{"formula": "decomposition of surface-bound CH₃CH(CH₃)OH to surface-bound CH₃C(CH₃)OH and H on Mo(110) with 1.8 coadsorbed CH₂CHCHCH₂ per nm²", "case": "supercell area of 1.12 nm²", "xc": "r²SCAN+rVV10//rev-vdW-DF2", "remark": "the same calculation in rev-vdW-DF2 missed its lab check on clean surfaces' barriers; the layer has a lower arrangement that the search missed; any barrier to entering the layer is left out", "saddle-point energy with respect to the gaseous reactant [eV]": 0.05}
{"formula": "bond-breaking step (CH₃)₂NNH₂* → N(CH₃)₂* + NH₂* on Rh(111) with a pre-adsorbed (EtCp) layer of 1.9 nm⁻²", "case": "supercell area of 1.57 nm²", "xc": "RPBE//rev-vdW-DF2", "remark": "any barrier to entering the layer is left out", "saddle-point energy with respect to the gaseous reactant [eV]": 0.31}